r²SCAN+rVV10 predicts that a 5-atom Pd cluster on TiN(111) terminated by a complete O layer at the positions of the next N layer (best structure from the search, no reaction with the substrate) (remark: this method missed its lab check; an idealized termination) has an energy gain per atom on clustering of isolated adatoms (positive if clustering is favourable) of 0.80 eV, a detachment energy of one atom to an isolated adatom of 1.07 eV, a cluster binding energy per atom with respect to atoms in vacuum (> 0 if bound) of 2.62 eV and an energy to split into supported clusters of 3 and 2 atoms of 2.68 eV.

r²SCAN+rVV10 gives a 3-atom Ir cluster on fluorinated α-Al2O3(0001), with 15.3 bridging F per nm² (lowest form found, unreacted with the surface) (remark: this method missed its lab check) an energy gain per atom on clustering of isolated adatoms (positive if clustering is favourable) of 2.64 eV, a detachment energy of one atom to an isolated adatom of 3.86 eV, a ΔE per atom relative to bulk metal of 4.68 eV and a cluster binding energy per atom with respect to atoms in vacuum (> 0 if bound) of 2.90 eV.

PBEsol predicts that a 6-atom W cluster on bare C54-TiSi2(001) (lowest form found, unreacted with the surface) (remark: the same calculation in r2SCAN+rVV10 missed its lab check; rests on an intact structure that is metastable against reacting with the surface; the thin slab distorts; the surface is metastable, as it has a lower form) has an energy gain per atom on clustering of isolated adatoms (positive if clustering is favourable) of 1.43 eV, a detachment energy of one atom to an isolated adatom of 1.48 eV, a ΔE per atom relative to bulk metal of 1.70 eV, a cluster binding energy per atom with respect to atoms in vacuum (> 0 if bound) of 7.45 eV, an energy to split into supported clusters of 4 and 2 atoms of 1.72 eV and an energy to split into supported clusters of 3 and 3 atoms of 2.14 eV.

RPBE predicts that Sn_4/NiAl(110) (clean surface) (best structure from the search, no reaction with the substrate) (remark: the same calculation in r2SCAN+rVV10 missed its lab check) has an energy gain per atom on clustering of isolated adatoms (positive if clustering is favourable) of 0.18 eV, a detachment energy of one atom to an isolated adatom of 0.33 eV, a cluster binding energy per atom with respect to atoms in vacuum (> 0 if bound) of 3.31 eV and an energy to split into supported clusters of 2 and 2 atoms of 0.31 eV.

PBEsol predicts that a 5-atom Pt cluster on monolayer MoTe2 (lowest form found, unreacted with the surface) (remark: the same calculation in r2SCAN+rVV10 missed its lab check) has an energy gain per atom on clustering of isolated adatoms (positive if clustering is favourable) of 0.56 eV, a detachment energy of one atom to an isolated adatom of 0.64 eV, a ΔE per atom relative to bulk metal of 1.85 eV and an energy to split into supported clusters of 3 and 2 atoms of 1.91 eV.

r²SCAN+rVV10 predicts that Fe_3/MgO(100) (clean surface) (best structure from the search, no reaction with the substrate) (remark: this method missed its lab check; its magnetic state differs between methods; the flat form isn't level) has an energy gain per atom on clustering of isolated adatoms (positive if clustering is favourable) of 0.54 eV, a detachment energy of one atom to an isolated adatom of 1.11 eV, a ΔE per atom relative to bulk metal of 2.64 eV and a cluster binding energy per atom with respect to atoms in vacuum (> 0 if bound) of 2.24 eV.

rev-vdW-DF2 predicts that a 4-atom Au cluster on α-cristobalite SiO2(101) with 2.4 OSiMe3 and 2.4 OH per nm² (lowest form found, unreacted with the surface) (remark: the same calculation in r2SCAN+rVV10 missed its lab check; may include a change of the surface itself; an atom lies within the surface; the flat form isn't level) has an energy gain per atom on clustering of isolated adatoms (positive if clustering is favourable) of 1.50 eV, a detachment energy of one atom to an isolated adatom of 2.47 eV, a ΔE per atom relative to bulk metal of 1.42 eV, a cluster binding energy per atom with respect to atoms in vacuum (> 0 if bound) of 1.95 eV and an energy to split into supported clusters of 2 and 2 atoms of 0.50 eV.

HSE06+D3(BJ)//r²SCAN+rVV10 gives Fe_2 on one layer of hexagonal BN (h-BN) (best structure from the search, no reaction with the substrate) (remark: the same calculation in r2SCAN+rVV10 missed its lab check) an energy gain per atom on clustering of isolated adatoms (positive if clustering is favourable) of 0.53 eV, a detachment energy of one atom to an isolated adatom of 1.07 eV and a cluster binding energy per atom with respect to atoms in vacuum (> 0 if bound) of 0.57 eV.